First-principles data

Formula, Theory, Remark, Result
a single C adatom on Ta(100), transition-state theory on r2SCAN+rVV10, this method missed its lab check on barriers, rate per path of hopping in the easiest direction (25 °C) 3.9e-21 s⁻¹; rate per path of hopping in the easiest direction (100 °C) 2.1e-14 s⁻¹; rate per path of hopping in the easiest direction (250 °C) 9.5e-07 s⁻¹; rate per path of hopping in the easiest direction (400 °C) 0.017 s⁻¹
Cu on Rh(111)-supported pseudomorphic bilayer Co (one adatom), transition-state theory on r2SCAN+rVV10 with PBEsol's prefactor, "not checked against measurements; the search for paths was incomplete; a lower site may have been missed; the adatom is metastable, as it's lower once it enters or rearranges the surface; the added element's arrangement is assumed", rate per path of hopping in the easiest direction (25 °C) 2.3e+10 s⁻¹; rate per path of hopping in the easiest direction (100 °C) 5.8e+10 s⁻¹